Q: What does r²SCAN+rVV10 give for an N atom (in Cl4H5HfN3Ta; bonded to 2 H, Ta and Hf) of the adsorbed product of the step Hf-N-H* + TaCl5 → Hf-N-TaCl4* + HCl (earlier: HfCl4 binds at N-H and loses Cl as HCl, then NH3 replaces the grafted group's Cl with NH2, releasing HCl (three times)) on β-Si3N4(0001) with 6.0 NH2 and 6.0 NH per nm² (coverage 0.67 per nm²) (remark: the product may have lower forms)?
A: The bond length N-H is 1.02 Å, the bond length N-Ta is 2.24 Å, the bond length N-Hf is 2.24 Å and the height above the adsorbate-free surface's top heavy atom is 2.6 Å.

Task: estimate the r²SCAN+rVV10 result for an N atom (bonded to H and 2 C, and to Si of the surface) of intact adsorbed HNMe2 on α-cristobalite SiO2(101) surface with 4.9 F atoms per nm² (0.61 nm⁻² coverage).
Answer: bond length N-H 1.02 Å, bond length N-C 1.48 Å, bond length N-Si (to the surface) 2.07 Å and height above the adsorbate-free surface's top heavy atom 0.5 Å

Task: estimate the r²SCAN+rVV10 result for an N atom (in C8H20N2Si; bonded to H, C and Si) of reacted SiH2(NHtBu)2 (split into C8H21N2Si (on Ru) and H (on Ru)) on clean (0001) surface of ruthenium (0.63 nm⁻² coverage) (remark: other products may be lower).
Answer: bond length N-H 1.02 Å, bond length N-C 1.48 Å, bond length N-Si 1.73 Å and height above the adsorbate-free surface's top heavy atom 3.4 Å

Q: What does r²SCAN+rVV10 give for a surface N atom (bonded to H and 3 Al; level with the adsorbate-free surface's top heavy atom) beside reacted HCl (split into Cl (on Al) and H (on N)) on pristine AlN(10-10) (1.08 nm⁻² coverage) (remark: other products may be lower)?
A: The bond length N-H is 1.02 Å, the shortest bond length N-Al is 1.88 Å and the longest bond length N-Al is 1.91 Å.

Task: estimate the r²SCAN+rVV10 result for an N atom (bonded to 2 H and C, and to Hf of the surface; donating 2 H bonds to F) of intact adsorbed aniline on HfO2(-111) (monoclinic, fluorinated, F coverage 18.3 nm⁻²) (0.76 nm⁻² coverage) (remark: the surface is metastable, as it has a lower form; a bond of the surface opens).
Answer: bond length N-H 1.02 Å, bond length N-C 1.45 Å, bond length N-Hf (to the surface) 2.36 Å, shortest hydrogen-bond length from H to its acceptor (donated to F) 2.02 Å and height above the adsorbate-free surface's top heavy atom -0.1 Å